Calculated properties

BeCu2SnSeS3 (P1) by PBEsol → average electron effective mass 0.12 m₀
KAuSe₂O₈ (P1̄, no. 2), same cell size and shape as RbAuSe₂O₈ by HSE06 → computed E_gap 3.59 eV